Simulation summary

With DFT (r2SCAN), we obtain for InSnZr₂ (space group P4/mmm) a cell volume per atom of 22.1 Å^3/atom.
With DFT-PBEsol, we obtain for Cu₄Ru (space group I4/mmm) an E_f of 0.15 eV per atom.
Calculations on AlMg₆Sn (space group P4/mmm) with r2SCAN+SOC yield a cell volume per atom of 21.4 Å^3/atom.
Calculations on GaMgRhTi (space group F-43m) with DFT-PBEsol yield a me* of 1.60 m_0.
Calculations on CsInRbTe₂Tl (space group Pm) with evGW0@r2SCAN yield a calculated energy band gap of 1.91 eV.
With DFT (LDA), we obtain for SSeTe₂Zr₂ (space group P3m1) a cell volume per atom of 25.0 Å^3/atom.
With DFT (r2SCAN), we obtain for GaNi₂Y₂ (space group Immm) ((001) biaxial strain, ε = -1.5%) (remark: without LO-TO splitting) a highest-frequency Γ mode without LO–TO splitting of 226 cm^-1.
Calculations on Be₃S₃Se₂Zn₂ (space group R3m) with DFT-PBEsol yield a mh* (harmonic average over directions) of 0.390 m_0.
Measurements on unstrained MgCl2 (R-3m) find a band gap of 9.2 eV. Calculations on alpha-anhydrous magnesium chloride (+3.6% shear deformation between [1-100] and [11-20]) with DFT (LDA) yield a calculated minimum direct band gap of 5.233 eV.
With DFT-PBEsol, we obtain for CaLa₂Te₃ (space group P-3m1) a D(E) averaged from about 0.2 eV below to about 0.2 eV above EF of 0.492 states/eV per atom, a G_VRH of 24.82 GPa, a VRH-averaged elastic modulus E of 64.22 GPa, a C11 of 82.70 GPa, a C12 of 28.35 GPa and a C13 of 43.63 GPa.
Calculations on Cl₂PtTe (space group P-1) with rVV10 yield a B0 of 30 GPa.
With hybrid DFT (HSE06), we obtain for NbW₃ (space group Immm) (at 8 GPa) a cell volume per atom of 15.8 Å^3/atom.